First-principles data

crystal & symmetry & system & functional & remark & result & observed \\
\hline
Pd2Ni2AgIn5 & P3m1 & neutral In vacancy (site 5 of 5), 30-atom cell & r²SCAN & - & density of states within about 0.4 eV of the Fermi level 0.489 states/eV per atom & - \\
cesium uranate & #139 & (100) facet, thickness t = 10.9 Å & r²SCAN+D3(BJ)-ATM & - & calculated smallest direct gap 1.228 eV & - \\
pyrite-type palladium diarsenide & - & - & HSE06 & - & density of states within about 0.4 eV of the Fermi level 0.147 states/eV per atom & - \\
NbCrTe$_{5}$ & #11 & (001) facet, thickness t = 20.1 Å & r²SCAN & doubtful: it includes the strain energy of another functional's geometry & surface energy 0.4 J/m² & - \\
Ga$_{6}$Al$_{2}$NP$_{7}$ & #160 & S-for-P substitution (SP) (site 3 of 7), 1 out of 21 & GGA-PBEsol & doubtful: it relaxed to a cell whose proportions differ from the given one's by over 8% & calculated gap between filled and empty levels 0.000 eV & - \\
YNi$_{2}$Zn$_{4}$ & #139 & (100) facet, thickness t = 9.5 Å & PET-OMat-S (machine-learned potential) & - & surface energy 1.2 J/m² & - \\
La$_{2}$RuN$_{3}$ & #71 & S-for-N substitution (SN) (next to 2 Ru), 1 out of 15 & GGA-PBEsol & - & density of states within about 0.4 eV of the Fermi level 0.629 states/eV per atom & - \\
PdBr2 & P42/mnm & Se substituting for Br, 12.5% Se & r²SCAN+rVV10 & - & density of states within about 0.4 eV of the Fermi level 0.475 states/eV per atom & - \\
CuGe$_2$PdSr(100) slab & I$\bar{4}$m2 & 8.6 Å film & GGA-PBEsol & - & work function 4.0 eV & - \\
L12 zirconium trialuminide & #221 & (111) facet, thickness t = 9.4 Å & LDA & - & calculated band gap 0.0 eV & bulk ZrAl3 (tetragonal, I4/mmm): band gap = 0 eV (a metal, no gap) \\
ScHfRhZn & #99 & - & LDA & - & density of states within about 0.2 eV of the Fermi level 0.763 states/eV per atom; mean Fermi velocity 3.267 10⁵ m/s & - \\
Ta$_{7}$Mo & #139 & (100) facet, thickness t = 11.5 Å & HSE06 & - & work function 4.9 eV & - \\
MgSc$_{3}$Pd$_{12}$ & #123 & neutral Sc monovacancy (VSc) (site 2 of 2), 32-atom supercell, referenced to the pure elements & r²SCAN+D3(BJ) & - & formation energy 5.2 eV & - \\
BaLa2S4 & Cmcm & neutral S vacancy (next to 3 La), 28-atom cell, from the pure elements & HSE06 & doubtful: it includes the strain energy of another functional's geometry & formation energy 4.6 eV & - \\
Ba3AlN3 & P63/m & neutral Al vacancy, 42-atom cell, from the pure elements & GGA-PBEsol & - & formation energy 5.9 eV & - \\
BaPb$_{4}$S$_{5}$ & #71 & - & r²SCAN & - & calculated band gap 1.4 eV & - \\
copper(I) nitride & #221 & Be-for-Cu substitution (BeCu), 1 out of 24 & GGA-PBEsol & - & calculated gap between filled and empty levels 0.000 eV & - \\
ScHfSn & P4/nmm & (100) surface, 8.4 Å film & r²SCAN+SOC & - & density of states within about 0.2 eV of the Fermi level 0.959 states/eV per atom & - \\
rhombohedral perovskite BiAlO$_{3}$ & - & Sb-for-Bi substitution (SbBi), 7.14% Sb doping & r²SCAN & - & calculated widest gap near the Fermi level 3.344 eV; calculated gap between filled and empty levels 3.344 eV & - \\
ZrMnPt$_{2}$ & #123 & neutral Mn monovacancy (VMn), calculated in a cell of 32 atoms & r²SCAN & - & density of states within about 0.4 eV of the Fermi level 0.531 states/eV per atom; spin polarisation near the Fermi level -54.92 %; net spin moment of the cell 21.37 μB; largest spin moment on one atom 3.969 μB & - \\
Sn2ZnO3 & Pmn21 & sheet, 2 layers & LDA & - & cleavage energy 0.3 J/m² & - \\
Ba$_{8}$Pd$_{3}$Cu & #166 & - & HSE06 & - & density of states within about 0.4 eV of the Fermi level 0.659 states/eV per atom & - \\
anatase titanium dioxide & - & (110) facet, thickness t = 5.3 Å & r²SCAN & - & calculated smallest direct gap 3.250 eV & bulk TiO2 (anatase, I41/amd): smallest direct gap = 3.5 eV \\
strontium metasilicate & #33 & - & MACE-MPA-0 (machine-learned potential) & without LO-TO splitting & highest zone-center phonon frequency 1018 cm⁻¹ & - \\